DFT results

With transition-state theory on r2SCAN+rVV10, we obtain for the reaction O-H* + HfCp(OMe)3 → O-Hf(C5H5)(OMe)2* + MeOH (HfCp(OMe)3 = (cyclopentadienyl)trimethoxohafnium) at a full inhibitor layer of aniline (bound by aniline + OH* → C6H6N* + H2O; 4.2 per nm²) on amorphous HfO2 with 6.7 OH/nm² (1.19 nm² cell, gas at 10 Pa) (remark: not checked against measurements; a surface atom is drawn up, over an unknown barrier; an unconfirmed saddle; one patch of a glass that a learned potential made; with estimated vibrations) a log10 of the net rate per site in s⁻¹, ignoring competing reactions (150 °C) of -26.0, a log10 of the net rate per site in s⁻¹, ignoring competing reactions (250 °C) of -22.4 and a log10 of the net rate per site in s⁻¹, ignoring competing reactions (350 °C) of -19.9.
With optB88-vdW//r2SCAN+rVV10, we obtain for the reaction C4H7O2* → C3H7* + CO2 at a full inhibitor layer of butanoic acid (bound by nPrCOOH → C4H7O2* + ½ H2; 5.6 per nm²) on bare (100) face of TiN (1.78 nm² cell) (remark: r2SCAN+rVV10 missed its lab check on layers' densities and losses; a higher saddle may lie on the way) an activation barrier of 3.05 eV.